Simulation summary

Formula	Symmetry	Case	Functional	Result
Mn4ZrFe5	P4/mmm	at 6 GPa	r²SCAN	density of states within about 0.2 eV of the Fermi level 0.828 states/eV per atom; spin polarisation near the Fermi level 15.54 %; shear modulus (Hill average) 71.64 GPa; Young's modulus (Hill average) 120.9 GPa; elastic constant C11 89.06 GPa; elastic constant C12 1.58 GPa
MoSrPO2	P4/mmm, tetragonal	external pressure of 12 GPa	revTPSS	density of states within about 0.2 eV of the Fermi level 0.298 states/eV per atom
Pd2YSb	Fm-3m, cubic	-	rSCAN	density of states within about 0.2 eV of the Fermi level 0.262 states/eV per atom; mean Fermi velocity 5.880 10⁵ m/s
CrCuTe2	R-3m, rhombohedral	external pressure of 4 GPa	PBEsol	density of states within about 0.2 eV of the Fermi level 0.387 states/eV per atom; mean Fermi velocity 3.991 10⁵ m/s; spin polarisation near the Fermi level -22.51 %; largest spin moment on one atom 2.670 μB
Ti4MoRh3	P4/mmm	-	rSCAN	density of states within about 0.2 eV of the Fermi level 0.800 states/eV per atom
Hf3Ti3CoSb2	P-62m	-	LDA	density of states within about 0.2 eV of the Fermi level 0.757 states/eV per atom
RuNiAl	P3m1	on the lattice of CoNiAl	vdW-DF-cx	density of states within about 0.2 eV of the Fermi level 0.977 states/eV per atom
CrTi6Sb2	Amm2, orthorhombic	ε_[001] = -2%, uniaxial	r²SCAN	density of states within about 0.2 eV of the Fermi level 0.904 states/eV per atom
As	Pm-3m	-	WC	density of states within about 0.2 eV of the Fermi level 0.426 states/eV per atom; mean Fermi velocity 16.32 10⁵ m/s
AlB2-type VB2	P6/mmm, hexagonal	-1.6% (0001) biaxial strain	LAK	density of states within about 0.2 eV of the Fermi level 0.395 states/eV per atom; mean Fermi velocity 5.034 10⁵ m/s; energy relative to the unstrained cell 10.71 meV/atom; mean in-plane stress, positive in tension -13.09 GPa
Ni4PtCo4	I4/mmm, tetragonal	-	GAM	density of states within about 0.2 eV of the Fermi level 1.002 states/eV per atom; spin polarisation near the Fermi level -71.54 %; largest spin moment on one atom 1.867 μB
TaNbPb2O6	P4/mmm, tetragonal	external pressure of 12 GPa	rVV10	density of states within about 0.2 eV of the Fermi level 0.408 states/eV per atom